First-principles data

Formula, Case, Method, Remark, Weakening of adsorption relative to the clean surface (positive if weaker) [eV]
"adsorbed CH3CHOH on Rh(111) bearing 1.3 preadsorbed 1,1,1,5,5,5-hexafluoroacetylacetonate (hfac) groups per nm²", "1.57 nm² cell, hfac: hexafluoroacetylacetonate", optB88-vdW//rev-vdW-DF2, the same calculation in rev-vdW-DF2 missed its lab check on clean surfaces; the clean surface's cell may differ in width, -0.36
MoO2Cl2 adsorbed on the Mo(110) surface precovered with 3.6 × 10^14 CH3/cm², slab area 1.12 × 10⁻¹⁴ cm² per cell, RPBE//rev-vdW-DF2, the same calculation in rev-vdW-DF2 missed its lab check on clean surfaces; it may split as it lands, 0.25
CH3CHOH on Ru(0001) + 3.1 Me-amd/nm² precoverage, "1.59 nm² cell, Me-amd: N,N'-dimethylacetamidinate", optB88-vdW//rev-vdW-DF2, the same calculation in rev-vdW-DF2 missed its lab check on clean surfaces; the clean surface's cell may differ in width, 0.82
Ir(C2H4)2(acac) adsorbed on the (111) facet of iridium precovered with 5.6 CO per square nanometre, "1.61 nm² cell, acac: acetylacetonate", optB88-vdW//rev-vdW-DF2, the same calculation in rev-vdW-DF2 missed its lab check on clean surfaces; it may split as it lands; it binds differently on the clean surface, 0.79
SiBr4* on Si-terminated Mo3Si(110) precovered with 11.8 Si*/nm², slab area 1.35 × 10⁻¹⁴ cm² per cell, r²SCAN+rVV10//rev-vdW-DF2, the same calculation in rev-vdW-DF2 missed its lab check on clean surfaces; it binds differently on the clean surface, 0.09